Computed values

ωB97M-V//ωB97X-D3(BJ) predicts that the insertion SiBr4(g) + SiCl2(g) → SiBr3SiBrCl2(g) has an Eckart tunneling coefficient of the highest-lying transition state at 100 °C of 1, an Eckart tunneling coefficient of the highest-lying transition state at 200 °C of 1, an Eckart tunneling coefficient of the highest-lying transition state at 300 °C of 1 and an Eckart tunneling coefficient of the highest-lying transition state at 400 °C of 1. r²SCAN ΔSCF gives an O atom (neighbours In at 2.06 Å (which has 6 O), In at 2.12 Å (5 O), In at 2.13 Å (6 O), In at 2.18 Å (6 O)) in non-crystalline In–Ga–Zn oxide with [In]:[Ga]:[Zn] = 3:2:1 (pristine structure from quench run 1) (remark: not checked against measurements; a learned potential made the glass) a ΔBE(O 1s) relative to the O mean in the defect-free film of -0.38 eV. scalar-relativistic LDA gives an isolated pair of neutral Co and Rb atoms (lowest electronic state found, head-on collision, by centre-of-mass energy) (remark: not checked against measurements) a closest-approach distance at 1 eV of 1.752 Å, a closest-approach distance at 3 eV of 1.628 Å, a closest-approach distance at 10 eV of 1.444 Å, a closest-approach distance at 30 eV of 1.242 Å, a closest-approach distance at 100 eV of 1.002 Å and a closest-approach distance at 300 eV of 0.797 Å. scalar-relativistic ωB97M-V gives an isolated pair of neutral Mo atoms (lowest electronic state found, head-on collision, by centre-of-mass energy) (remark: not checked against measurements) a closest-approach distance at 1 eV of 1.644 Å, a closest-approach distance at 3 eV of 1.584 Å, a closest-approach distance at 10 eV of 1.469 Å, a closest-approach distance at 30 eV of 1.316 Å, a closest-approach distance at 100 eV of 1.106 Å and a closest-approach distance at 300 eV of 0.901 Å. rev-vdW-DF2//r²SCAN+rVV10 predicts that the reaction C4H10O3P* + H2O → BuPO3H2 + OH* at a full inhibitor layer of butylphosphonic acid (bound by BuPO3H2 + OH* → PC4H10O3* + H2O; 3.3 per nm²) on amorphous HfO2 with 6.7 OH per 100 Å² of surface (1.19 nm² supercell) (remark: r2SCAN+rVV10 missed its lab check on layers' densities and losses; one patch of a glass that a learned potential made; the saddle may be that of another motion) has an energy of the transition state with respect to the separated reactants of 0.15 eV. r²SCAN+rVV10//rev-vdW-DF2 predicts that CH3C(CH)OH adsorbed on Ru(0001) (remark: the same calculation in rev-vdW-DF2 missed its lab check) has a formation energy taking CH4(g), H2O(g) and H2(g) as reference states of 2.13 eV. r²SCAN + T-matrix and Boltzmann transport gives Sn_C in cubic diamond (C) (BTE-RTA at 300 K, neutral defect density of 1e20 cm^-3) (remark: this method missed its lab check) a 50% accumulation frequency of the lattice thermal conductivity of 13 THz and a phonon mean free path Λ corresponding to a normalized cumulative thermal conductivity of 50% of 120 nm. r²SCAN-D4/SMD//B3LYP-D4 with no outer waters predicts that the aqueous conversion of [MoO2(C2H3O2)(C2H4O2)(OH)(H2O)] (distorted octahedral, singlet, ligand bound by 2 carboxyl O, protonated at carboxyl O) to [MoO2(C2H3O2)2] (octahedral, singlet, ligand bound by 4 carboxyl O) (balanced by liquid water; ligand, in any protonation state: acetate) (remark: not checked against measurements) has a standard Gibbs energy change at 25 °C of 5.5 kJ mol⁻¹.